According to MACE-MPA-0+D3(BJ) (machine-learned potential), ordered InGa₀.₅Al₀.₅O₃ (R3) has a lowest ω_opt(Γ) (< 0 if imaginary) of 136.8 1/cm.

According to GFN1-xTB (tight binding), rock-salt GaN ((001) in-plane biaxial strain of -4.5%) has a lowest ω_opt(Γ) (< 0 if imaginary) of -202.8 1/cm.

According to DFT-r2SCAN, ordered NaTa₀.₅Nb₀.₅O₃ (R3) ((0001) in-plane biaxial strain of +1.5%) has a lowest ω_opt(Γ) (< 0 if imaginary) of 142.0 1/cm.

At the DFT-PBEsol level, Ruddlesden-Popper TiSr₂O₄ (I4/mmm) ((100) in-plane biaxial strain of +0.75%) shows a lowest ω_opt(Γ) (< 0 if imaginary) of 107.9 1/cm.